First-principles data

According to rev-vdW-DF2, neutral interstitial Sc in Sc₃ZnAl₃Ge₂ (No. 157) (27-atom supercell, elemental reference states) (remark: doubtful: it includes the strain energy of another functional's geometry) has an E_f of 3.3 eV. According to r²SCAN+rVV10, the (100) surface of In2GaP2Sb (I-4m2) (10.5 Å film) has an ionization potential of 4.7 eV. According to DFT (LDA), Ni₂Ag₂Cu₂Al₉ (No. 156) has an electronic density of states near the Fermi level (within about 0.4 eV) of 0.240 states/eV per atom. According to DFT (LDA), AgOF(010) surface (No. 12) (9.6 Å thick film) has an ionization potential of 6.0 eV.